Relaxed structures from a DFT study of SiH3SiH2SiH2 adsorbed on Si-terminated MnP-type RhSi(011) (axes b < a < c) precovered with 4.4 PF3 per nm²

They can include metastable forms and reference structures, such as a clean host or a free molecule. Learned potentials proposed many of the starting structures, and made any amorphous part.

A slab (F21H7P7Rh48Si51), relaxed in rev-vdW-DF2 with the first 48 atoms held:
134
Lattice="13.2151 0 0 -5.5688 11.9845 0 0 0 27.5" pbc="T T F"
Si 12.645 1.027 6
Si 5.431 1.414 6
Si 7.949 4.023 6
Si 0.735 4.41 6
Si 3.253 7.019 6
Si 9.255 7.406 6
Si -1.443 10.016 6
Si 4.559 10.403 6
Rh 10.353 0.718 6.726
Rh 1.421 2.201 6.726
Rh 5.657 3.714 6.726
Rh 9.94 5.197 6.726
Rh 0.961 6.71 6.726
Rh 5.244 8.194 6.726
Rh -3.735 9.707 6.726
Rh 0.548 11.19 6.726
Rh 3.475 0.243 6.992
Rh 7.711 1.756 6.992
Rh -1.221 3.239 6.992
Rh 3.015 4.752 6.992
Rh 7.298 6.235 6.992
Rh -1.681 7.748 6.992
Rh 2.602 9.231 6.992
Rh 6.838 10.744 6.992
Si 3.701 2.543 7.718
Si 9.702 2.93 7.718
Si -0.995 5.539 7.718
Si 5.006 5.926 7.718
Si 7.524 8.535 7.718
Si 0.31 8.922 7.718
Si 2.828 11.531 7.718
Si -4.386 11.918 7.718
Si 0.161 2.173 8.795
Si 6.162 2.559 8.795
Si 8.68 5.169 8.795
Si 1.466 5.556 8.795
Si 3.984 8.165 8.795
Si -3.23 8.552 8.795
Si -0.712 11.161 8.795
Si 5.289 11.548 8.795
Rh 6.848 0.35 9.521
Rh 11.084 1.863 9.521
Rh 2.152 3.346 9.521
Rh 6.388 4.859 9.521
Rh -2.544 6.343 9.521
Rh 1.692 7.856 9.521
Rh 5.975 9.339 9.521
Rh -3.004 10.852 9.521
Rh 4.217 1.407 9.737
Rh 8.452 2.907 9.725
Rh 3.76 5.915 9.735
Rh 8.042 7.397 9.738
Rh -0.939 8.932 9.715
Rh 3.332 10.385 9.747
Rh 7.582 11.906 9.732
Rh -0.47 4.412 9.755
Si -0.257 6.726 10.409
Si 9.153 0.681 10.512
Si 1.9 1.087 10.501
Si 4.468 3.678 10.493
Si 5.717 7.092 10.51
Si 8.278 9.671 10.505
Si 1.026 10.078 10.53
Si 10.408 4.089 10.572
Si 5.596 0.445 11.619
Si 11.694 0.783 11.618
Si 0.881 3.356 11.6
Si 7.076 3.774 11.624
Si 2.286 6.766 11.624
Si 4.675 9.441 11.622
Si -2.385 9.743 11.617
Si 9.431 6.405 11.651
Rh -1.692 7.541 12.121
Rh 3.298 0.156 12.217
Rh 7.734 1.573 12.233
Rh 3.025 4.535 12.192
Rh 7.127 6.172 12.226
Rh 6.829 10.553 12.201
Rh -1.409 3.151 12.303
Rh 2.399 9.126 12.27
Rh 0.309 5.502 12.423
Rh 0.661 1.135 12.797
Rh 5.029 2.575 12.799
Rh 4.464 7.124 12.836
Rh 8.829 8.573 12.818
Rh -0.219 10.117 12.817
Rh 4.144 11.575 12.827
Rh 9.227 4.194 12.906
Si 5.26 4.915 12.909
Si 9.944 1.946 13.006
Si 2.706 2.331 12.972
Si 6.488 8.339 12.953
Si -4.159 10.91 12.979
Si 1.815 11.322 12.997
Si 0.48 7.855 13.123
Si -1.934 5.393 13.178
Si 0.092 5.74 14.747
H 0.244 7.38 14.809
P 0.149 1.374 14.933
H -1.524 5.862 14.884
P 5.17 2.188 14.983
P 3.909 6.903 14.976
P 8.864 8.194 15.016
P -0.765 10.153 14.961
P 4.385 11.059 14.974
P 8.782 4.084 15.088
F 6.022 1.032 15.649
F 11.919 1.588 15.557
F 0.841 2.621 15.637
F 3.857 5.443 15.613
F 2.52 7.377 15.603
F 3.516 9.909 15.632
F 5.777 10.641 15.609
F -1.727 11.227 15.61
F 8.276 2.733 15.742
F 7.496 7.837 15.736
F -1.413 8.89 15.676
F 3.824 1.953 15.797
F 7.797 5.069 15.832
F 9.756 7.126 15.776
F 5.686 3.374 15.89
F -4.019 9.444 15.929
F 9.576 0.196 16.02
F 0.645 0.289 15.975
F 0.447 10.308 15.97
F 10.025 4.274 16.059
F 4.843 7.537 16.076
Si 0.467 5.257 17.054
H 1.836 4.699 17.251
H -0.562 4.218 17.362
H 0.959 8.294 17.914
H -1.358 7.573 18.208
Si 0.073 7.178 18.346
H 0.359 6.838 19.772

A slab (F21H7P7Rh48Si51), relaxed in rev-vdW-DF2 with the first 48 atoms held:
134
Lattice="13.2151 0 0 -5.5688 11.9845 0 0 0 27.5" pbc="T T F"
Si 12.645 1.027 6
Si 5.431 1.414 6
Si 7.949 4.023 6
Si 0.735 4.41 6
Si 3.253 7.019 6
Si 9.255 7.406 6
Si -1.443 10.016 6
Si 4.559 10.403 6
Rh 10.353 0.718 6.726
Rh 1.421 2.201 6.726
Rh 5.657 3.714 6.726
Rh 9.94 5.197 6.726
Rh 0.961 6.71 6.726
Rh 5.244 8.194 6.726
Rh -3.735 9.707 6.726
Rh 0.548 11.19 6.726
Rh 3.475 0.243 6.992
Rh 7.711 1.756 6.992
Rh -1.221 3.239 6.992
Rh 3.015 4.752 6.992
Rh 7.298 6.235 6.992
Rh -1.681 7.748 6.992
Rh 2.602 9.231 6.992
Rh 6.838 10.744 6.992
Si 3.701 2.543 7.718
Si 9.702 2.93 7.718
Si -0.995 5.539 7.718
Si 5.006 5.926 7.718
Si 7.524 8.535 7.718
Si 0.31 8.922 7.718
Si 2.828 11.531 7.718
Si -4.386 11.918 7.718
Si 0.161 2.173 8.795
Si 6.162 2.559 8.795
Si 8.68 5.169 8.795
Si 1.466 5.556 8.795
Si 3.984 8.165 8.795
Si -3.23 8.552 8.795
Si -0.712 11.161 8.795
Si 5.289 11.548 8.795
Rh 6.848 0.35 9.521
Rh 11.084 1.863 9.521
Rh 2.152 3.346 9.521
Rh 6.388 4.859 9.521
Rh -2.544 6.343 9.521
Rh 1.692 7.856 9.521
Rh 5.975 9.339 9.521
Rh -3.004 10.852 9.521
Rh 4.215 1.406 9.736
Rh 8.451 2.909 9.725
Rh 3.761 5.916 9.735
Rh 8.043 7.397 9.738
Rh -0.939 8.932 9.718
Rh 3.332 10.386 9.748
Rh 7.58 11.904 9.732
Rh -0.47 4.411 9.751
Si -0.26 6.726 10.412
Si 9.154 0.683 10.51
Si 1.896 1.085 10.504
Si 4.473 3.678 10.494
Si 5.721 7.091 10.503
Si 8.278 9.671 10.512
Si 1.027 10.074 10.531
Si 10.405 4.094 10.569
Si 5.592 0.443 11.616
Si 11.7 0.787 11.622
Si 0.88 3.353 11.597
Si 7.069 3.775 11.627
Si 2.278 6.757 11.617
Si 4.679 9.444 11.615
Si -2.388 9.743 11.622
Si 9.433 6.412 11.654
Rh -1.687 7.542 12.132
Rh 3.299 0.157 12.216
Rh 7.73 1.571 12.23
Rh 3.032 4.532 12.185
Rh 7.126 6.173 12.227
Rh 6.832 10.563 12.212
Rh -1.417 3.154 12.288
Rh 2.402 9.117 12.273
Rh 0.302 5.492 12.419
Rh 0.664 1.15 12.818
Rh 5.034 2.574 12.805
Rh 4.465 7.128 12.811
Rh 8.829 8.582 12.827
Rh -0.216 10.107 12.82
Rh 4.141 11.569 12.819
Rh 9.223 4.197 12.906
Si 5.259 4.919 12.935
Si 6.491 8.343 12.944
Si 9.937 1.945 12.995
Si 2.713 2.333 12.966
Si -4.163 10.921 12.994
Si 1.81 11.317 12.987
Si 0.494 7.842 13.135
Si -1.938 5.399 13.184
Si 0.101 5.672 14.751
H 0.37 7.317 14.842
H -1.515 5.863 14.885
P 3.844 6.976 14.93
P 0.166 1.456 14.955
P 5.192 2.174 14.984
P 8.839 8.193 15.026
P -0.804 10.128 14.952
P 4.381 11.032 14.961
P 8.782 4.081 15.089
F 2.994 5.704 15.398
F 12.093 2.199 15.507
F 5.211 9.783 15.49
F 6.096 1.051 15.64
F -1.459 8.843 15.622
F -1.802 11.183 15.579
F 1.209 2.373 15.731
F 8.31 2.714 15.745
F 7.46 7.833 15.724
F 2.935 8.047 15.665
F 3.876 1.876 15.816
F 7.77 5.04 15.829
F 9.716 7.118 15.793
F 3.081 10.795 15.835
F 10.595 0.119 15.926
F 5.657 3.393 15.882
F 0.179 0.252 15.983
F 4.953 6.857 16.044
F -4.059 9.438 15.953
F 0.358 10.288 16.01
F 10.013 4.303 16.065
Si 0.384 5.138 17.065
H -0.716 4.168 17.347
H 1.703 4.501 17.331
H 1.032 8.157 17.845
H -1.322 7.582 18.144
Si 0.081 7.107 18.308
H 0.339 6.799 19.746

A slab (F21H7P7Rh48Si51), relaxed in rev-vdW-DF2 with the first 48 atoms held:
134
Lattice="13.2151 0 0 -5.5688 11.9845 0 0 0 27.5" pbc="T T F"
Si 12.645 1.027 6
Si 5.431 1.414 6
Si 7.949 4.023 6
Si 0.735 4.41 6
Si 3.253 7.019 6
Si 9.255 7.406 6
Si -1.443 10.016 6
Si 4.559 10.403 6
Rh 10.353 0.718 6.726
Rh 1.421 2.201 6.726
Rh 5.657 3.714 6.726
Rh 9.94 5.197 6.726
Rh 0.961 6.71 6.726
Rh 5.244 8.194 6.726
Rh -3.735 9.707 6.726
Rh 0.548 11.19 6.726
Rh 3.475 0.243 6.992
Rh 7.711 1.756 6.992
Rh -1.221 3.239 6.992
Rh 3.015 4.752 6.992
Rh 7.298 6.235 6.992
Rh -1.681 7.748 6.992
Rh 2.602 9.231 6.992
Rh 6.838 10.744 6.992
Si 3.701 2.543 7.718
Si 9.702 2.93 7.718
Si -0.995 5.539 7.718
Si 5.006 5.926 7.718
Si 7.524 8.535 7.718
Si 0.31 8.922 7.718
Si 2.828 11.531 7.718
Si -4.386 11.918 7.718
Si 0.161 2.173 8.795
Si 6.162 2.559 8.795
Si 8.68 5.169 8.795
Si 1.466 5.556 8.795
Si 3.984 8.165 8.795
Si -3.23 8.552 8.795
Si -0.712 11.161 8.795
Si 5.289 11.548 8.795
Rh 6.848 0.35 9.521
Rh 11.084 1.863 9.521
Rh 2.152 3.346 9.521
Rh 6.388 4.859 9.521
Rh -2.544 6.343 9.521
Rh 1.692 7.856 9.521
Rh 5.975 9.339 9.521
Rh -3.004 10.852 9.521
Rh 4.215 1.403 9.729
Rh 8.451 2.91 9.73
Rh 3.762 5.916 9.733
Rh 8.043 7.399 9.736
Rh -0.938 8.932 9.721
Rh 7.581 11.904 9.731
Rh -0.47 4.41 9.751
Rh 3.333 10.387 9.752
Si -0.261 6.726 10.412
Si 9.149 0.686 10.509
Si 1.898 1.085 10.502
Si 4.475 3.672 10.504
Si 5.721 7.093 10.501
Si 8.279 9.672 10.508
Si 1.027 10.076 10.533
Si 10.408 4.092 10.568
Si 5.597 0.461 11.625
Si 11.705 0.786 11.62
Si 0.884 3.35 11.596
Si 7.061 3.774 11.633
Si 2.275 6.758 11.615
Si 4.682 9.437 11.615
Si -2.384 9.743 11.619
Si 9.433 6.41 11.653
Rh -1.69 7.538 12.137
Rh 3.311 0.164 12.21
Rh 7.727 1.571 12.249
Rh 3.035 4.54 12.186
Rh 7.126 6.181 12.22
Rh 6.837 10.562 12.208
Rh -1.415 3.147 12.292
Rh 2.399 9.114 12.278
Rh 0.301 5.485 12.411
Rh 0.674 1.15 12.817
Rh 4.466 7.14 12.809
Rh 8.835 8.584 12.825
Rh -0.221 10.1 12.819
Rh 4.143 11.564 12.8
Rh 5.04 2.597 12.85
Rh 9.22 4.196 12.891
Si 5.257 4.935 12.944
Si 9.94 1.941 12.986
Si 2.725 2.335 12.955
Si 6.5 8.346 12.958
Si -4.157 10.924 12.986
Si 1.808 11.314 12.985
Si 0.488 7.835 13.136
Si -1.936 5.389 13.183
Si 0.112 5.663 14.745
H 0.378 7.302 14.824
H -1.508 5.843 14.883
P 3.843 7.056 14.926
P 4.421 11.07 14.947
P 0.239 1.474 14.966
P 8.91 8.185 15.011
P -0.78 10.261 14.955
P 5.084 2.311 15.062
P 8.741 4.082 15.067
F 2.941 5.842 15.44
F -0.995 2.286 15.549
F 5.236 9.818 15.497
F -2.213 10.69 15.491
F 2.983 8.184 15.636
F 1.355 2.356 15.689
F 7.333 4.442 15.69
F 7.934 7.134 15.684
F 4.017 1.392 15.791
F 8.963 2.705 15.828
F -2.992 7.769 15.791
F 0.09 11.277 15.799
F 10.695 0.167 15.856
F 6.35 1.865 15.89
F 4.746 3.624 15.888
F 8.508 9.408 15.931
F 3.136 10.901 15.861
F 0.241 0.293 16.017
F 4.966 6.936 16.029
F -0.59 9.049 15.966
F 9.624 4.948 16.061
Si 0.409 5.13 17.059
H 1.679 4.384 17.285
H -0.758 4.243 17.355
H 1.336 8.047 17.99
H -1.056 7.649 18.332
Si 0.307 7.053 18.405
H 0.582 6.612 19.806

A slab (F21H7P7Rh48Si51), relaxed in rev-vdW-DF2 with the first 48 atoms held:
134
Lattice="13.2151 0 0 -5.5688 11.9845 0 0 0 27.5" pbc="T T F"
Si 12.645 1.027 6
Si 5.431 1.414 6
Si 7.949 4.023 6
Si 0.735 4.41 6
Si 3.253 7.019 6
Si 9.255 7.406 6
Si -1.443 10.016 6
Si 4.559 10.403 6
Rh 10.353 0.718 6.726
Rh 1.421 2.201 6.726
Rh 5.657 3.714 6.726
Rh 9.94 5.197 6.726
Rh 0.961 6.71 6.726
Rh 5.244 8.194 6.726
Rh -3.735 9.707 6.726
Rh 0.548 11.19 6.726
Rh 3.475 0.243 6.992
Rh 7.711 1.756 6.992
Rh -1.221 3.239 6.992
Rh 3.015 4.752 6.992
Rh 7.298 6.235 6.992
Rh -1.681 7.748 6.992
Rh 2.602 9.231 6.992
Rh 6.838 10.744 6.992
Si 3.701 2.543 7.718
Si 9.702 2.93 7.718
Si -0.995 5.539 7.718
Si 5.006 5.926 7.718
Si 7.524 8.535 7.718
Si 0.31 8.922 7.718
Si 2.828 11.531 7.718
Si -4.386 11.918 7.718
Si 0.161 2.173 8.795
Si 6.162 2.559 8.795
Si 8.68 5.169 8.795
Si 1.466 5.556 8.795
Si 3.984 8.165 8.795
Si -3.23 8.552 8.795
Si -0.712 11.161 8.795
Si 5.289 11.548 8.795
Rh 6.848 0.35 9.521
Rh 11.084 1.863 9.521
Rh 2.152 3.346 9.521
Rh 6.388 4.859 9.521
Rh -2.544 6.343 9.521
Rh 1.692 7.856 9.521
Rh 5.975 9.339 9.521
Rh -3.004 10.852 9.521
Rh 4.217 1.407 9.737
Rh 8.452 2.907 9.725
Rh 3.76 5.915 9.735
Rh 8.042 7.397 9.738
Rh -0.939 8.932 9.715
Rh 3.332 10.385 9.747
Rh 7.582 11.906 9.732
Rh -0.47 4.412 9.755
Si -0.256 6.726 10.409
Si 9.153 0.681 10.512
Si 1.9 1.087 10.5
Si 4.468 3.678 10.493
Si 5.717 7.092 10.51
Si 8.278 9.671 10.505
Si 1.026 10.078 10.53
Si 10.408 4.089 10.572
Si 5.596 0.445 11.619
Si 11.694 0.783 11.618
Si 0.881 3.356 11.6
Si 7.076 3.774 11.624
Si 2.285 6.766 11.624
Si 4.675 9.441 11.622
Si -2.385 9.743 11.617
Si 9.431 6.405 11.651
Rh -1.692 7.541 12.12
Rh 3.298 0.156 12.217
Rh 7.734 1.573 12.233
Rh 3.024 4.535 12.191
Rh 7.127 6.172 12.226
Rh 6.829 10.553 12.201
Rh -1.409 3.151 12.303
Rh 2.399 9.126 12.27
Rh 0.308 5.502 12.423
Rh 0.661 1.134 12.796
Rh 5.029 2.575 12.799
Rh 4.463 7.123 12.835
Rh 8.828 8.573 12.818
Rh -0.219 10.117 12.817
Rh 4.144 11.575 12.827
Rh 9.226 4.194 12.906
Si 5.26 4.915 12.909
Si 9.944 1.946 13.006
Si 2.706 2.331 12.971
Si 6.488 8.339 12.953
Si -4.159 10.91 12.979
Si 1.815 11.322 12.997
Si 0.479 7.855 13.124
Si -1.935 5.393 13.178
Si 0.091 5.74 14.747
H 0.244 7.381 14.809
P 0.149 1.372 14.932
H -1.526 5.861 14.884
P 5.169 2.188 14.983
P 3.909 6.902 14.975
P 8.864 8.194 15.016
P -0.766 10.153 14.96
P 4.384 11.058 14.974
P 8.781 4.083 15.088
F 6.021 1.031 15.648
F 11.918 1.588 15.556
F 0.842 2.619 15.637
F 3.86 5.442 15.612
F 2.519 7.374 15.602
F 3.514 9.909 15.631
F 5.776 10.638 15.608
F -1.728 11.226 15.61
F 8.275 2.732 15.741
F 7.496 7.836 15.736
F -1.415 8.889 15.675
F 3.822 1.952 15.796
F 7.796 5.067 15.832
F 9.755 7.125 15.776
F 5.686 3.373 15.891
F -4.021 9.443 15.93
F 9.576 0.195 16.02
F 0.643 0.287 15.973
F 0.445 10.307 15.97
F 10.024 4.273 16.059
F 4.842 7.538 16.075
Si 0.465 5.253 17.051
H 1.834 4.696 17.248
H -0.563 4.214 17.358
H 0.956 8.29 17.91
H -1.36 7.57 18.207
Si 0.07 7.174 18.344
H 0.357 6.835 19.77

A slab (F21H7P7Rh48Si51), relaxed in rev-vdW-DF2 with the first 48 atoms held:
134
Lattice="13.2151 0 0 -5.5688 11.9845 0 0 0 27.5" pbc="T T F"
Si 12.645 1.027 6
Si 5.431 1.414 6
Si 7.949 4.023 6
Si 0.735 4.41 6
Si 3.253 7.019 6
Si 9.255 7.406 6
Si -1.443 10.016 6
Si 4.559 10.403 6
Rh 10.353 0.718 6.726
Rh 1.421 2.201 6.726
Rh 5.657 3.714 6.726
Rh 9.94 5.197 6.726
Rh 0.961 6.71 6.726
Rh 5.244 8.194 6.726
Rh -3.735 9.707 6.726
Rh 0.548 11.19 6.726
Rh 3.475 0.243 6.992
Rh 7.711 1.756 6.992
Rh -1.221 3.239 6.992
Rh 3.015 4.752 6.992
Rh 7.298 6.235 6.992
Rh -1.681 7.748 6.992
Rh 2.602 9.231 6.992
Rh 6.838 10.744 6.992
Si 3.701 2.543 7.718
Si 9.702 2.93 7.718
Si -0.995 5.539 7.718
Si 5.006 5.926 7.718
Si 7.524 8.535 7.718
Si 0.31 8.922 7.718
Si 2.828 11.531 7.718
Si -4.386 11.918 7.718
Si 0.161 2.173 8.795
Si 6.162 2.559 8.795
Si 8.68 5.169 8.795
Si 1.466 5.556 8.795
Si 3.984 8.165 8.795
Si -3.23 8.552 8.795
Si -0.712 11.161 8.795
Si 5.289 11.548 8.795
Rh 6.848 0.35 9.521
Rh 11.084 1.863 9.521
Rh 2.152 3.346 9.521
Rh 6.388 4.859 9.521
Rh -2.544 6.343 9.521
Rh 1.692 7.856 9.521
Rh 5.975 9.339 9.521
Rh -3.004 10.852 9.521
Rh 4.217 1.408 9.728
Rh 8.452 2.915 9.728
Rh -0.482 4.405 9.731
Rh 3.757 5.91 9.724
Rh 8.038 7.403 9.731
Rh -0.939 8.916 9.735
Rh 3.343 10.394 9.731
Rh 7.58 11.899 9.728
Si 9.156 0.681 10.504
Si 1.9 1.085 10.489
Si 4.465 3.679 10.502
Si 10.403 4.104 10.501
Si -0.239 6.679 10.506
Si 5.714 7.1 10.513
Si 8.296 9.678 10.545
Si 1.019 10.088 10.508
Si 5.581 0.451 11.617
Si 11.704 0.752 11.605
Si 0.883 3.447 11.605
Si 7.016 3.766 11.619
Si 9.4 6.459 11.616
Si 2.335 6.748 11.613
Si 4.73 9.452 11.622
Si -2.441 9.774 11.662
Rh 3.308 0.158 12.198
Rh 7.717 1.564 12.204
Rh -1.419 3.176 12.19
Rh 3.031 4.556 12.193
Rh 7.115 6.175 12.211
Rh -1.67 7.563 12.21
Rh 2.434 9.155 12.207
Rh 6.861 10.545 12.223
Rh 0.669 1.146 12.614
Rh 5.021 2.587 12.814
Rh 9.175 4.143 12.829
Rh 0.313 5.548 12.831
Rh 4.49 7.145 12.841
Rh 8.853 8.583 12.818
Rh -0.206 10.117 12.819
Rh 4.147 11.576 12.814
Si 9.957 1.931 12.961
Si 2.687 2.324 12.959
Si 5.252 4.931 12.985
Si -2.02 5.351 12.958
Si 0.568 7.893 12.954
Si 6.519 8.357 13.007
Si 1.815 11.326 12.963
Si -4.089 10.948 13.282
H -0.026 1.308 14.341
P 0.433 4.803 14.925
P 5.154 2.032 14.956
P 8.703 3.994 15
P 3.918 7.068 14.988
P 8.978 8.01 14.97
P -0.626 9.928 15.003
P 4.307 11.163 14.993
Si 0.593 0.034 15.127
F 1.494 3.722 15.407
F 4.185 0.912 15.53
H 7.024 11.246 15.477
F -0.828 4.072 15.563
F 7.282 4.295 15.632
F 3.35 5.726 15.606
F 7.973 6.93 15.551
F -2.914 7.438 15.62
F 2.859 8.047 15.642
F 5.064 9.931 15.646
F 6.471 1.517 15.656
F 8.945 2.601 15.724
F -0.315 8.534 15.702
F -2.038 10.17 15.679
F 2.96 11.001 15.815
F 10.486 0.319 15.905
F 4.775 3.152 16.005
F 9.579 4.835 16.007
F 5.081 7.263 16.04
F 0.233 10.796 16
F 0.639 5.847 16.089
F 8.673 9.103 16.076
H 2.33 1.983 17.098
Si 1.421 0.81 17.194
H 11.894 2.338 17.754
H -3.412 11.649 17.813
Si -0.498 1.31 18.456
H 11.91 0.067 18.628
H -0.106 1.829 19.801
